Q: What does DFT (r2SCAN) give for ordered Cs1.5Rb0.5TlCl5 in Pmm2, orthorhombic (remark: doubtful: the cell and its end members may not have kept one structure)?
A: The E_mix (ref. Cs2TlCl5 and Rb2TlCl5, both I4mm) is 0.798 meV/atom.